| crystal | space group | theory | mean distance from the Sr site to its 16 nearest neighbours [Å] |
|---|---|---|---|
| SrHfAu8Sb4 | C2/m | PBE | 3.579 |